Sc2V2PtCu (P4/mmm), at 12 GPa / DFT (PBEsol) / volume change -7.641 %
RuCuAl2 (P4/mmm), (100)-plane biaxial strain: -3%, cell clamped out of plane / DFT (PBEsol) (remark: without LO-TO splitting) / ω_max(Γ) 465 cm^-1
ScInN2 (Cm) / revTPSS / electron effective mass 0.23 m_e
aluminum niobate (P-4m2) / DFT (PBE) / theoretical density 5.063 g cm⁻³ / average nearest-neighbor distance 1.906 angstrom / lattice parameter along the a axis 3.399 angstrom / cell length c 5.222 angstrom / mean Al-site bond distance (CN = 4) 1.911 angstrom
TiPtS3Se, isolated sheet / PET-OMAD-S (machine-learned potential) / E_f -0.83 eV/atom
AuCuSnIn (P3m1) / DFT (PBE) / lowest optical phonon frequency at Γ (imaginary shown as negative) 81.59 cm^-1
bismuth telluroiodide, isolated sheet / HSE06 hybrid DFT (remark: doubtful) / IP 5.98 eV
AgIn (P4/mmm), initial space group Cmmm / DFT (PBEsol) / DOS near EF (about ±0.2 eV) 0.340 states/eV per atom / mean Fermi velocity ⟨vF⟩ 12.74 10⁵ m/s / energy relative to the P4/mmm phase -0.03 meV/atom
MgO (Fm-3m), +0.8% biaxial strain in the (001) plane / GLLB-SC / directionally averaged hole effective mass (harmonic mean) 0.942 m_e
AlB3N2P2 (R3m), at a pressure of 9 GPa / DFT (PBEsol) / mean atomic volume 9.5 Å³/atom
RuRhAl2 (P4/mmm), -2% uniaxial strain along [110] / DFT (PBE) / lattice parameter along the a axis 2.979 angstrom / cell length c 6.039 angstrom / theoretical density 7.998 g cm⁻³ / average nearest-neighbor distance 2.560 angstrom / smallest first-neighbour distance of rhodium 2.591 angstrom / longest Rh–neighbour distance in the first coordination sphere 2.633 angstrom
Pb2GeSn (P-4m2) / MACE-MPA-0 (machine-learned potential) / mean atomic volume 35.5 Å³/atom